- CsAuZnSe$_2$ (space group No. 67): r2SCAN+D4 calculated direct gap E$_g$,dir 2.325 eV
- Bi$_3$SbS$_3$ (space group No. 11): HSE calculated direct gap E$_g$,dir 1.103 eV
- Y$_3$AsOS$_2$ (space group No. 12), in the unit cell of La$_3$AsOS$_2$: GGA-PBEsol calculated direct gap E$_g$,dir 0.161 eV
- Cs$_2$La$_2$TeSe$_3$ (space group No. 156), +3% (11$\bar{2}$0) biaxial strain, out-of-plane dimension fixed: GW (G0W0@HSE06) calculated direct gap E$_g$,dir 3.404 eV